Simulation summary

compound; symmetry; system; functional; remark; result
Ru0.267Pb0.733Te; Fm-3m, cubic; random alloy; r2SCAN+rVV10; The cell didn't keep the structure that is given, since its atoms moved up to 1.6 Å from their sites and it was strained by 4%, so its values are those of a distorted form; "E_mix 55.6 meV atom⁻¹; regular-solution coefficient of the mixing energy 0.569 eV per shared site; theoretical density 8.49 g/cm3; (V − V_Vegard)/V_Vegard 0.9 %"
Rh0.75Sb1.25Te3; R-3m, rhombohedral; random alloy; r2SCAN+rVV10; -; "E_mix -1.7 meV atom⁻¹; regular-solution coefficient of the mixing energy -0.018 eV per shared site; theoretical density 6.99 g/cm3; (V − V_Vegard)/V_Vegard 1.4 %"
Ti0.897Zr0.103S2; P-3m1; random alloy; r2SCAN+rVV10; -; "E_mix 7.5 meV atom⁻¹; regular-solution coefficient of the mixing energy 0.244 eV per shared site; theoretical density 3.28 g/cm3; (V − V_Vegard)/V_Vegard 0.1 %"
Fe0.5Mn0.5Pt; P4/mmm; random alloy; r2SCAN meta-GGA; One of its two starts of the spins gave no result, and may have been far lower, so its energies are only upper limits; "E_mix 92.2 meV atom⁻¹; regular-solution coefficient of the mixing energy 0.737 eV per shared site; theoretical density 14.46 g/cm3; (V − V_Vegard)/V_Vegard 0.6 %"
MoS1.5Se0.5; P63/mmc, hexagonal; random alloy; r2SCAN+rVV10; -; "E_mix 1.5 meV atom⁻¹; regular-solution coefficient of the mixing energy 0.012 eV per shared site; theoretical density 5.41 g/cm3; (V − V_Vegard)/V_Vegard 0.5 %"
Ba3V0.2Nb1.8O8; R-3m, rhombohedral; random alloy; r2SCAN meta-GGA; -; "E_mix 0.3 meV atom⁻¹; regular-solution coefficient of the mixing energy 0.020 eV per shared site; theoretical density 5.31 g/cm3; (V − V_Vegard)/V_Vegard 0.0 %"
AlAs0.631P0.369; F-43m, cubic; random alloy; r2SCAN meta-GGA; -; "E_mix 4.7 meV atom⁻¹; regular-solution coefficient of the mixing energy 0.040 eV per shared site; theoretical density 3.24 g/cm3; (V − V_Vegard)/V_Vegard -0.1 %"
Zr0.889Hf0.111Se2; P-3m1, trigonal; random alloy; r2SCAN+rVV10; -; "E_mix 0.2 meV atom⁻¹; regular-solution coefficient of the mixing energy 0.005 eV per shared site; theoretical density 5.60 g/cm3; (V − V_Vegard)/V_Vegard 0.0 %"
Sr2V0.25Ti0.75O4; I4/mmm, tetragonal; random alloy; r2SCAN+U; -; "E_mix -1.6 meV atom⁻¹; regular-solution coefficient of the mixing energy -0.060 eV per shared site; net magnetic spin moment μ_spin 0.00 μB per atom; theoretical density 5.04 g/cm3; (V − V_Vegard)/V_Vegard 0.0 %"
In0.75Fe0.25PO4; Cmcm, orthorhombic; random alloy; r2SCAN+U; -; "E_mix 4.6 meV atom⁻¹; regular-solution coefficient of the mixing energy 0.147 eV per shared site; net magnetic spin moment μ_spin 0.00 μB per atom; theoretical density 4.56 g/cm3; (V − V_Vegard)/V_Vegard 0.1 %"
ZnSe0.255S0.745; F-43m; random alloy; r2SCAN meta-GGA; -; "E_mix 6.3 meV atom⁻¹; regular-solution coefficient of the mixing energy 0.066 eV per shared site; theoretical density 4.47 g/cm3; (V − V_Vegard)/V_Vegard -0.1 %"
Mg0.25Mn0.75CuSb; F-43m; random alloy; r2SCAN meta-GGA; -; "E_mix 1.9 meV atom⁻¹; regular-solution coefficient of the mixing energy 0.031 eV per shared site; theoretical density 6.78 g/cm3; (V − V_Vegard)/V_Vegard -0.1 %"
CuIn0.625Al0.375Se2; I-42d, tetragonal; random alloy; r2SCAN meta-GGA; -; "E_mix 5.9 meV atom⁻¹; regular-solution coefficient of the mixing energy 0.101 eV per shared site; theoretical density 5.38 g/cm3; (V − V_Vegard)/V_Vegard 0.0 %"
Au0.5Ta0.5; Im-3m, cubic; random alloy; r2SCAN meta-GGA; The cell didn't keep the structure that is given, since it was strained by 19%, so its values are those of a distorted form; "E_mix 1.5 meV atom⁻¹; regular-solution coefficient of the mixing energy 0.006 eV per shared site; theoretical density 17.85 g/cm3; (V − V_Vegard)/V_Vegard 5.8 %"
GaP0.378Sb0.622; F-43m, cubic; random alloy; r2SCAN+rVV10; -; "E_mix 50.8 meV atom⁻¹; regular-solution coefficient of the mixing energy 0.432 eV per shared site; theoretical density 5.22 g/cm3; (V − V_Vegard)/V_Vegard -0.3 %"
YN0.5S0.5; Fm-3m; random alloy; r2SCAN meta-GGA; -; "E_mix 82.7 meV atom⁻¹; regular-solution coefficient of the mixing energy 0.662 eV per shared site; theoretical density 5.20 g/cm3; (V − V_Vegard)/V_Vegard 1.1 %"
BaNb0.25Zr0.75O3; Pm-3m, cubic; random alloy; r2SCAN meta-GGA; -; "E_mix 11.6 meV atom⁻¹; regular-solution coefficient of the mixing energy 0.309 eV per shared site; net magnetic spin moment μ_spin 0.03 μB per atom; theoretical density 6.30 g/cm3; (V − V_Vegard)/V_Vegard 0.1 %"
GdGa0.875V0.125O3; Pnma, orthorhombic; random alloy; r2SCAN+U; -; "E_mix 1.2 meV atom⁻¹; regular-solution coefficient of the mixing energy 0.053 eV per shared site; net magnetic spin moment μ_spin 1.35 μB per atom; theoretical density 8.04 g/cm3; (V − V_Vegard)/V_Vegard 0.0 %"
B0.022In0.978As; F-43m, cubic; random alloy; r2SCAN+rVV10; -; "E_mix 15.8 meV atom⁻¹; regular-solution coefficient of the mixing energy 1.456 eV per shared site; theoretical density 5.62 g/cm3; (V − V_Vegard)/V_Vegard -0.1 %"
YP0.75Cr0.25O4; I41/amd, tetragonal; random alloy; r2SCAN+U; -; "E_mix 3.8 meV atom⁻¹; regular-solution coefficient of the mixing energy 0.121 eV per shared site; net magnetic spin moment μ_spin 0.04 μB per atom; theoretical density 4.27 g/cm3; (V − V_Vegard)/V_Vegard 0.1 %"
La0.625Y0.375ScO3; Pnma; random alloy; r2SCAN meta-GGA; -; "E_mix 11.8 meV atom⁻¹; regular-solution coefficient of the mixing energy 0.252 eV per shared site; theoretical density 5.47 g/cm3; (V − V_Vegard)/V_Vegard 0.2 %"
Zr0.758Sn0.242Se2; P-3m1, trigonal; random alloy; r2SCAN+rVV10; -; "E_mix 32.8 meV atom⁻¹; regular-solution coefficient of the mixing energy 0.536 eV per shared site; theoretical density 5.45 g/cm3; (V − V_Vegard)/V_Vegard 0.8 %"
Ge0.133Pb0.867Se; Fm-3m, cubic; random alloy; r2SCAN+rVV10; -; "E_mix 12.3 meV atom⁻¹; regular-solution coefficient of the mixing energy 0.213 eV per shared site; theoretical density 7.85 g/cm3; (V − V_Vegard)/V_Vegard 1.6 %"
Ca0.369Sr0.631O; Fm-3m; random alloy; r2SCAN meta-GGA; -; "E_mix 29.1 meV atom⁻¹; regular-solution coefficient of the mixing energy 0.250 eV per shared site; theoretical density 4.49 g/cm3; (V − V_Vegard)/V_Vegard 0.4 %"
Sm0.767Hf0.233N; Fm-3m, cubic; random alloy; r2SCAN meta-GGA; -; "E_mix -15.5 meV atom⁻¹; regular-solution coefficient of the mixing energy -0.174 eV per shared site; theoretical density 9.51 g/cm3; (V − V_Vegard)/V_Vegard -0.4 %"
Ru0.767Co0.233Ga; Pm-3m, cubic; random alloy; r2SCAN meta-GGA; -; "E_mix 1.4 meV atom⁻¹; regular-solution coefficient of the mixing energy 0.016 eV per shared site; theoretical density 10.17 g/cm3; (V − V_Vegard)/V_Vegard 0.8 %"
CuGa0.375B0.625Se2; I-42d; random alloy; r2SCAN meta-GGA; -; "E_mix 26.0 meV atom⁻¹; regular-solution coefficient of the mixing energy 0.444 eV per shared site; theoretical density 5.66 g/cm3; (V − V_Vegard)/V_Vegard 0.0 %"
Y0.5La1.5BiO2; I4/mmm, tetragonal; random alloy; r2SCAN meta-GGA; -; "E_mix 3.0 meV atom⁻¹; regular-solution coefficient of the mixing energy 0.040 eV per shared site; theoretical density 7.13 g/cm3; (V − V_Vegard)/V_Vegard 1.0 %"
CdSiP1.786As0.214; I-42d, tetragonal; random alloy; r2SCAN meta-GGA; -; "E_mix 2.1 meV atom⁻¹; regular-solution coefficient of the mixing energy 0.044 eV per shared site; theoretical density 4.09 g/cm3; (V − V_Vegard)/V_Vegard 0.0 %"
SnTe0.25Se0.75; Pnma, orthorhombic; random alloy; r2SCAN+rVV10; -; "E_mix 9.6 meV atom⁻¹; regular-solution coefficient of the mixing energy 0.102 eV per shared site; theoretical density 6.10 g/cm3; (V − V_Vegard)/V_Vegard 0.6 %"
Zn0.767Hf0.233Rh; Pm-3m, cubic; random alloy; r2SCAN meta-GGA; -; "E_mix -133.8 meV atom⁻¹; regular-solution coefficient of the mixing energy -1.496 eV per shared site; theoretical density 11.43 g/cm3; (V − V_Vegard)/V_Vegard -0.1 %"
Mn0.5Zn0.5Pd; P4/mmm; random alloy; r2SCAN meta-GGA; -; "E_mix 13.3 meV atom⁻¹; regular-solution coefficient of the mixing energy 0.106 eV per shared site; net magnetic spin moment μ_spin 0.00 μB per atom; theoretical density 9.63 g/cm3; (V − V_Vegard)/V_Vegard 0.4 %"